DFT results

Q: What does rev-vdW-DF2 give for scandium incorporated at one lattice site of the aluminum plane that terminates the (001) surface of theta-phase CuAl₂ (remark: run without spin, though it may be magnetic)?
A: The height of Sc above the clean surface's top atoms is 0.17 Å, the displacement of Sc from the lattice site is 0.44 Å, the distance from Sc to the nearest Cu is 2.70 Å, the distance from Sc to the nearest Al is 2.88 Å, the Bader charge of Sc is 1.24 e and the largest displacement of a host atom is 0.77 Å.

Q: What does rev-vdW-DF2 give for the Cu(111) slab with a single Sc-for-Cu substitution at 4.1 Å depth?
A: The height of Sc above the clean surface's top atoms is -4.06 Å, the displacement of Sc from the lattice site is 0.08 Å, the distance from Sc to the nearest Cu is 2.59 Å, the Bader charge of Sc is 1.37 e and the largest displacement of a host atom is 0.16 Å.